First-principles data

Compound; Space group; Case; Method; Remark; Result
amorphous InGaZnO4 (a-InGaZnO4); -; "O atom (neighbours Zn at 2.09 Å (which has 4 O), In at 2.10 Å (4 O), In at 2.29 Å (6 O), In at 2.34 Å (6 O); H at 2.17 Å; 2.17 Å from the defect) at interstitial H (charge 0; as H on metal; nearest metals Zn at 1.7 Å, In at 2.1 Å, In at 2.7 Å, In at 3.1 Å and Ga at 3.3 Å)"; LAK on r²SCAN geometries; "a learned potential made the glass; the structure isn't a minimum in HSE06; this form is never the stable one in HSE06"; "¹⁷O isotropic hfcc -65.0 MHz; principal ¹⁷O hyperfine coupling constant of smallest magnitude -33.0 MHz; ¹⁷O HFC tensor principal value of intermediate magnitude -34.0 MHz; principal value of A(¹⁷O) with the largest magnitude -126 MHz"
O-covered Ru(0001) (8.9 O atoms per nm² on the terrace); -; etch step *RuO + *O → RuO2(g) (the Ru is an adatom, and takes O from the terrace), periodic surface cell, 1.01 nm² in area; RPBE//r²SCAN+rVV10; "not checked against measurements; a structure isn't fully relaxed; its electronic state is in doubt; the open-shell product is less sure"; "ΔE_rxn (to separated products) 2.42 eV; energy to desorb the gaseous product 2.71 eV; desorption energy of the gaseous product relative to its most stable adsorbed state found 2.99 eV"
Ta_Mo in Mo(100) (site depth 1.4 Å); -; -; BEEF-vdW on rescaled rev-vdW-DF2 geometries; the same calculation in rev-vdW-DF2 missed its lab check on pure metals; "ΔE_sub (Ta from Ta(s), Mo to Mo(s)) -0.31 eV; segregation energy E_seg with respect to the same type of site at a depth of 4.6 Å (negative if this site is favoured) 0.03 eV"
the gas-phase oxidative addition RhCl(PF3) + NH3 → RhH(NH2)Cl(PF3); -; -; r²SCAN-D4//ωB97X-D3(BJ); the same calculation in ωB97M-V missed its lab check on activation energies; enthalpy of activation at 298 K (triplet pathway, from separated reactants) 56.0 kJ mol⁻¹
gaseous CoH(OSiH3)Cp(CO); -; -; ωB97X-D3(BJ); -; molecular dipole moment 5.05 D
4H-SiC; -; tungsten in an interstitial position, lowest-energy structure on the migration pathway; DFT-PBEsol; "a rival form or path lies close; not checked against measurements"; "lowest principal elastic dipole moment at charge 0 (positive sign: defect expands the lattice) 5.8 eV; middle principal value of the elastic dipole tensor Pij at q = 0 (positive = expands the crystal) 27.6 eV; P1 in the 0 charge state (elastic dipole principal values ordered P1 ≥ P2 ≥ P3, positive for dilatation of the crystal) 27.6 eV"
H transfer from adsorbed cyclo[CH2CH2CH2CH2CH2CH2CHCH] to the Si-terminated PtSi(011) surface (indexed with b < a < c) to form adsorbed cyclo[CH2CH2CH2CHCH2CH2CHCH]; -; -; rev-vdW-DF2; not checked against measurements; ΔE of reaction with adsorbates at infinite separation -0.22 eV
gas-phase reaction [GaPh3]2 → 2 GaPh3; -; -; a collision-limit estimate on ωB97M-V//PBE0-D3(BJ); "not checked against measurements; the dimer is a loose pair"; log10(k∞,max/s⁻¹) at 200 °C 12.9
Si32C16O48H32 supercell representing OSG (SiCOH) with one CH2 bridge per three oxygen bridges; -; one Ne atom, at the transition state in the bottleneck of one simulation cell, centered 1.85 Å from the nearest atom of the unperturbed glass, shortest contact Ne···H 2.07 Å; r²SCAN+rVV10; the glass is a bond-switching model; "rigid-host harmonic ω_max of the guest 190 cm-1; 2nd highest harmonic eigenfrequency of the guest with the glass immobilised 70 cm-1"
LuOs2; P63/mmc; -; DFT-HSE06; not checked against measurements; "total Fermi surface area, summed over both spins 26.9 Å⁻²; average Fermi velocity 3.75 ×10⁵ m/s; N(EF) 0.915 states/(eV atom)"
Ni(CH2CHCH)Cp adsorbed on Si-terminated NiSi2(111); -; -; rev-vdW-DF2; -; "adsorbate net charge from Bader charge analysis -1.85 e; work function change upon adsorption at one adsorbate per 1.15 nm² -0.72 eV; largest harmonic frequency of the adsorbed species 3120 cm-1"
F interstitial in amorphous In2O3; -; site occupied as fluoride at defect charge -1, In cations 2.29, 2.31 and 2.35 Å from F, electron chemical potential at the CBM, ½F2 reference state; DD-PBE0; "a learned potential made the glass; not checked against measurements; one site in one model"; E_f (q = -1) -3.14 eV
Zr3Al; Pm-3m; vacant aluminum site; DFT-r2SCAN; -; relaxation volume in a 108-site supercell -2.2 Å^3
gas-phase reaction e + Ru(OH) → OH⁺ + Ru + 2e; -; -; ωB97M-V//ωB97X-D3(BJ); "not checked against measurements; an atom's spin-orbit lowering may be too small"; thermochemical threshold Eth(0 K) 16.43 eV
interstitial C at the Si-terminated NiSi2(111)–Ta-terminated WC-type TaN(0001) coincidence boundary; -; interfacial solute density of one atom per 0.88 nm², 7:12 surface cells in coincidence at 10.9°, TaN side strained by -1% and -1%; RPBE; "the same calculation in r2SCAN missed its lab check; an idealized interface, with no sites tried inside the TaN; the conductor would break within itself first"; Δ(2γ_int) per solute atom in the Rice-Wang model, solute on the NiSi2 fracture surface (negative = embrittling) 1.40 eV
CH3CH(CH3)O adsorbed on Al-terminated Al3Ti(110); -; -; rev-vdW-DF2; -; "adsorbate net charge from Bader charge analysis -0.98 e; work function change upon adsorption at one adsorbate per 1.4 nm² -0.42 eV; largest harmonic frequency of the adsorbed species 3017 cm-1"
reaction 2 NH* → NH2* + N* on Hf/N-terminated HfN(100); -; -; rev-vdW-DF2; "not checked against measurements; the program warned about an electronic state"; ΔE of reaction with adsorbates at infinite separation 0.31 eV
H_i near the SiO2/Si0.75Ge0.25(001) interface, Si0.75Ge0.25 coherently strained to Si; -; 3.9 Å into the Si0.75Ge0.25 from interface 2, 2 Si neighbours at charge +1, 1 Si at charge -1; TASK; "one site in one model; the same calculation in HSE06 missed its lab check"; effective correlation energy U (negative for negative-U behavior), charge state 0 -0.01 eV
gas-phase DI channel e⁻ + GeH4 → 2e⁻ + GeH3⁺ + H; -; -; PBE0-D3(BJ)//ωB97X-D3(BJ); not checked against measurements; thermochemical threshold Eth(0 K) 11.47 eV
a-GaZnO (Ga:Zn = 2:1); -; "O atom (bonded to 3 Ga; 3.01 Å from the defect) at an O vacancy holding one H (charge +1; as H on metal; the missing O was bonded to 3 Ga; nearest metals Ga at 1.8 Å, Ga at 2.0 Å, Ga at 2.3 Å, Zn at 3.2 Å and Ga at 3.3 Å)"; LAK on r²SCAN geometries; "such values missed their lab check; a learned potential made the glass"; electric quadrupole coupling constant C_Q of the O-17 nucleus 6.11 MHz
A-La2O3; -; yttrium replacing lanthanum, lowest-energy configuration for each charge state; DFT-r2SCAN; "one charge would lose its carrier to a band; not checked against measurements"; "acceptor ionization energy (0/1-) 4.32 eV; pressure coefficient of ε(0/-1) − EV 16 meV/GPa; pressure derivative of the (0/-1) level depth below the conduction-band minimum -14 meV/GPa"
gaseous La(SH)⁻; -; doublet, anion of: (sulfanyl)lanthanum; ωB97X-D3(BJ); -; d(La–S) 2.726 angstrom
Si0.5Ge0.5(100)-(2×1), with one H on each dimer atom; -; etch step (*Ge)2(*SiH)GeH + H(g) → (*Ge)2GeH2 + *SiH• (H• breaking the Ge-Si dimer bond, from the Ge side), periodic surface cell, 1.22 nm² in area; HSE06-D3(BJ)//r²SCAN+rVV10; "not checked against measurements; one random arrangement of the alloy"; ΔE_rxn (separated reactants → product) -1.15 eV
CuAu-I Ga0.5Al0.5As; -; selenium replacing arsenic, chemically ordered alloy; DFT-HSE06; this method missed its lab check; "most positive stable charge state 1 e; lowest stable charge state q 0.00 e"
interstitial O near the interface of SiO2 on Si(001) under 1.5% biaxial compression; -; bonded to 2 Si (charge 0) or 2 Si (charge -2), 0.1 Å into Si from interface 1; HISS; "one site in one model; shallow levels aren't counted"; thermodynamically stable charge state across the entire band gap of Si 0.00 e
water-only wet etch step on an oxidized Hf nitride surface (cluster Hf(OH)3-NH2, Hf-N bond hydrolyzed); -; extra explicit H2O: 3, medium: pure water, reaction: hydrolysis; ωB97M-V/SMD//B3LYP-D4; "this method missed its lab check; includes the metal's uptake of water; the metal may hold too few waters"; "relative electronic energy of the pre-reactive complex (separated reactants set to zero) -170.9 kJ mol⁻¹; electronic activation energy ΔE‡ for breaking the Hf–N bond, referenced to infinitely separated reactants -118.9 kJ mol⁻¹; ΔE_elec of the product complex vs. separated reactants -163.1 kJ mol⁻¹"
gaseous AlHI2⁻; -; doublet, anion of: hydridodiiodoaluminium; ωB97X-D3(BJ); -; "d(Al–H) 1.611 angstrom; centre-to-ligand Al–I distance 2.595 angstrom; H–Al–I angle 107 °; I–Al–I interatomic angle 107 °"
bare α-Al2O3(0001); -; "S atom (bonded to 2 H, and to Al of the surface; donating an H bond to O) of intact adsorbed H2S, coverage 0.73 per nm²"; r²SCAN on r²SCAN+rVV10 geometries; at best metastable, as a reacted form is lower; "initial-state Bader charge of S (no core hole) -0.16 e; atoms-in-molecules (AIM) charge on S with the core vacancy present and its charge counted -0.14 e; core-hole-induced increase in the adsorbate's Bader electron count (overestimates CT) 0.21"
Hf0.5Zr0.5O2 in the monoclinic P21/c structure with 3.12% O-site vacancies, uncompensated; -; polar-phase (111) in-plane lattice, ε∥ = +2%, this phase in its lowest-energy epitaxial orientation, single quasirandom Hf16Zr16O62 supercell; r²SCAN+rVV10; -; "Bader charge of Hf (average) 2.72 e; Bader charge of Zr (average) 2.52 e; Bader charge of O (average) -1.35 e"
the gas-phase oxidative addition PtCl2(CO) + HCl → PtHCl3(CO); -; -; ωB97X-D3(BJ); -; "activation entropy at 298 K and 1 bar relative to the separated reactants on the singlet surface -140.8 J/(mol K); ΔZPVE from the separated reactants to the singlet TS 3.1 kJ mol⁻¹"
I41/amd TiO2 (anatase) as a freestanding (100) slab 7 cation layers thick; -; bare surfaces; LDA on r²SCAN+rVV10 geometries; not checked against measurements; "surface energy (mean of both faces) 0.95 J/m^2; absolute difference in E_vac between the top and bottom surfaces 0.00 eV"
WC; P-6m2; suspended (11-20)-oriented film, 0.44 nm in thickness,, 3 monolayers; DFT-r2SCAN; "this method missed its lab check on elements' work functions; magnetic here, unlike the bulk, perhaps spuriously"; work function Φ 4.75 eV